Ge (germanium) [No. 227], ordered alloy with P substituting for 1 of 16 Ge atoms, neutral Ge15P cell of symmetry R3m, in tension along [111], other stresses relaxed / r2SCAN / d(Ge–P) of the most stretched bond at tensile strain ε = 0% 2.453 Å / d(Ge–P) of the most stretched bond at tensile strain ε = 1% 2.468 Å / d(Ge–P) of the most stretched bond at tensile strain ε = 2.5% 2.501 Å / d(Ge–P) of the most stretched bond at tensile strain ε = 5% 2.566 Å / d(Ge–P) of the most stretched bond at tensile strain ε = 7.5% 2.654 Å / d(Ge–P) of the most stretched bond at tensile strain ε = 10% 2.754 Å